r2SCAN+rVV10 gives K₂Pb₂S₃ (C2/c) an energy of formation of -0.96 eV/atom.
r2SCAN+U predicts that Cs₂CrTiCl₆ (C2/m) has an energy of formation of -1.94 eV/atom.
DFT (r2SCAN) gives Cu₃Fe₂AlO₆ (C2/m) an energy of formation of -1.57 eV/atom.
DFT (r2SCAN) gives half-Heusler ZrPdPb an energy of formation of -0.63 eV/atom.
r2SCAN+U predicts that Na₂Ni₃O₆ (C2/m) has an energy of formation of -1.23 eV/atom.
DFT (r2SCAN) gives K₂CuAgC₄ (P4₂/mnm) an energy of formation of 0.29 eV/atom.
DFT (PBE) gives Bi₂TeO₆ (P2₁/c) an energy of formation of -1.12 eV/atom.
DFT (r2SCAN) gives Tl₃ScF₆ (C2/m) (spin-paired calculation) an energy of formation of -2.85 eV/atom.
DFT (r2SCAN) gives LiPt₄Zn₃ (Pmmm) an energy of formation of -0.62 eV/atom.
r2SCAN+U predicts that Fe2O3 (C2/m) has an energy of formation of -1.54 eV/atom. Experiment gives Fe2O3 (hematite, R-3c) a formation enthalpy of -1.709 eV/atom (298 K).
DFT (r2SCAN) predicts that KGdRu₄P₄ (P4/mmm) has an energy of formation of -0.93 eV/atom.
r2SCAN+U gives La₂VMoO₆ (P2₁/c) an energy of formation of -3.10 eV/atom.
r2SCAN+rVV10 predicts that CsRbI₂ (R3̄m) has an energy of formation of -1.73 eV/atom.
DFT (r2SCAN) predicts that Pb(OH)₃ (P1) has an energy of formation of -1.05 eV/atom.
HSE06+D3 predicts that BI₃ (P6₃/mmc) has an energy of formation of 0.05 eV/atom. As measured, BI3 (P63/m) has a formation enthalpy of -11.3 kcal/mol (hydrolysis solution calorimetry).
DFT (r2SCAN) predicts that Na₂CaSe₂ (Pbcn) has an energy of formation of -1.56 eV/atom.
r2SCAN+U+rVV10 gives Fe₃Br₅F₂ (P2/m) an energy of formation of -1.26 eV/atom.
DFT (r2SCAN) predicts that Sc₄CF₆ (P4̄3m) has an energy of formation of -3.01 eV/atom.
DFT (r2SCAN) predicts that Rb₂TlGaF₆ (P2₁/c) (spin-paired calculation) has an energy of formation of -2.81 eV/atom.
DFT (r2SCAN) predicts that Zr₅Si₃C (P6₃/mcm) has an energy of formation of -0.93 eV/atom.
r2SCAN+rVV10 predicts that KCoS2 (C2/c) has an energy of formation of -0.81 eV/atom.
DFT (PBE) gives Rh₂CoGa (Fm3̄m) an energy of formation of -0.29 eV/atom.
optB86b-vdW gives RbAlI₄ (P4₂/nmc) an energy of formation of -0.96 eV/atom.
r2SCAN+rVV10 predicts that V₁₄Se₃S₂₅ (P3) has an energy of formation of -1.02 eV/atom.